Calculations on Cs$_{2}$KRhCl$_{6}$ (space group Fm$\bar{3}$m, No. 225) with PBEsol yield a lowest optical phonon at the zone centre (negative if imaginary) of 21.23 cm⁻¹.

Calculations on HfAu$_{2}$Al (space group P6$_{3}$/mmc, No. 194) with MACE-MPA-0 (machine-learned potential) yield a lowest optical phonon at the zone centre (negative if imaginary) of 44.70 cm⁻¹.

With PBEsol, we obtain for CaPd$_{4}$Ge$_{2}$ (space group P4$_{2}$/mnm, No. 136) a lowest optical phonon at the zone centre (negative if imaginary) of 83.67 cm⁻¹.

Calculations on Sc$_{6}$MnGa$_{5}$ (space group Immm, No. 71) with PBEsol yield a lowest optical phonon at the zone centre (negative if imaginary) of 48.28 cm⁻¹.

Calculations on ordered Hf$_{2}$Sn$_{0.5}$Ge$_{0.5}$ (space group P4/mcc, No. 124) with PBEsol yield a lowest optical phonon at the zone centre (negative if imaginary) of 61.13 cm⁻¹.

With Stillinger-Weber (force field), we obtain for Cd$_{3}$Zn$_{2}$Se$_{2}$Te$_{3}$ (space group R3m, No. 160) a lowest optical phonon at the zone centre (negative if imaginary) of 34.34 cm⁻¹.

With r²SCAN, we obtain for Co2Pd2Ni5 (space group C2/m) a lowest optical phonon at the zone centre (negative if imaginary) of 143.6 cm⁻¹.

Calculations on Fe$_{4}$Al$_{3}$ (space group I4/mmm, No. 139) with MACE-MPA-0 (machine-learned potential) yield a lowest optical phonon at the zone centre (negative if imaginary) of 124.0 cm⁻¹.

Calculations on Ni$_{8}$SnAs$_{2}$ (space group P$\bar{1}$, No. 2) with PET-OMat-S (machine-learned potential) yield a lowest optical phonon at the zone centre (negative if imaginary) of 63.89 cm⁻¹.

Calculations on YScInN3 (space group P4/nmm) with PET-OMAD-S+D3(BJ) (machine-learned potential) yield a lowest optical phonon at the zone centre (negative if imaginary) of 84.52 cm⁻¹.

With PBEsol, we obtain for LaAuCu2 (space group R3m) a lowest optical phonon at the zone centre (negative if imaginary) of 79.13 cm⁻¹.

Calculations on Zr$_{3}$PtNi$_{2}$Zn$_{3}$ (space group P$\bar{6}$2m, No. 189) with SevenNet-0 (machine-learned potential) yield a lowest optical phonon at the zone centre (negative if imaginary) of 73.29 cm⁻¹.

With PET-OMAD-S (machine-learned potential), we obtain for Hf$_{2}$Zn$_{3}$ (space group Cmcm, No. 63) a lowest optical phonon at the zone centre (negative if imaginary) of 55.56 cm⁻¹.

Calculations on LiFePb2O6 (space group C2/c) with PET-OMat-S (machine-learned potential) (remark: not the ground state) yield a lowest optical phonon at the zone centre (negative if imaginary) of 38.95 cm⁻¹.

Calculations on HfCuGeSi (space group P4/nmm, No. 129) with SevenNet-0 (machine-learned potential) yield a lowest optical phonon at the zone centre (negative if imaginary) of 77.07 cm⁻¹.

Calculations on Sc3Ru2Al (space group P4/mmm) with PET-MAD-S 1.6 (machine-learned potential) yield a lowest optical phonon at the zone centre (negative if imaginary) of 106.0 cm⁻¹.